Computed values

MoPd6Al (space group P4/mmm)
functional: PBEsol+DMFT
largest screened d-shell local moment in the paramagnetic phase: 0.754 μ_B
largest instantaneous d-shell magnetic moment: 1.969 μ_B

CaLaPd4Ge2 (space group P-6m2), (11-20) surface, 10.9-Å-thick slab
functional: PBEsol
γ_surf: 1.2 J/m2